Calculated properties

1. amorphous InGaZnO4 of low density (5.24 g/cm³), O atom (bonded to 2 In and 1 Zn; 3.57 Å from the defect) at an O vacancy (charge +2; the missing O was bonded to 1 In, 1 Ga and 1 Zn; nearest metals In at 2.3 Å, Zn at 2.4 Å, Ga at 2.8 Å, In at 3.1 Å and Ga at 3.4 Å): HSE06 on r2SCAN geometries (remark: such values missed their lab check; a learned potential made the glass; the sign means little, as η is near 1) ¹⁷O quadrupolar coupling constant C_Q 5.00 MHz